Sr2ZnWO6 in P21/c, (112) surface
functional: r2SCAN
E_surf: 1.1 J/m^2

CoNb2OsSn2 in I-42d, #122, (001) surface, non-spin-polarized
functional: PBEsol
E_surf: 2.0 J/m^2

IrPt2W in I-4m2, #119, (112) surface
functional: r2SCAN
E_surf: 2.2 J/m^2

AlFe2RuSc2 in Cmcm, #63, (100) surface
functional: r2SCAN
E_surf: 2.0 J/m^2

IrMgO8SbSnZn in P212121, #19, (100) surface
functional: r2SCAN
E_surf: 1.3 J/m^2

TiMoC2 in P63/mmc, (10-10) surface
functional: r2SCAN
E_surf: 2.9 J/m^2

C8Sc3V7 in I4/m, #87, (100) surface
functional: r2SCAN
E_surf: 2.3 J/m^2

InRh12Sb10Se13 in P3, #143, (10-10) surface
functional: r2SCAN+rVV10
E_surf: 1.4 J/m^2

Li2Mo3Se4 in P1, #1, (010) surface
functional: r2SCAN
remark: may be polar
E_surf: 0.5 J/m^2

Ge2Ir2OsTi2 in F-43m, #216, (310) surface
functional: r2SCAN
E_surf: 2.5 J/m^2

SeTe in P1, #1, (011) surface
functional: r2SCAN+rVV10
E_surf: 0.3 J/m^2

AgCd11FTe15Zn4 in Cm, #8, (11-1) surface
functional: r2SCAN
E_surf: 0.2 J/m^2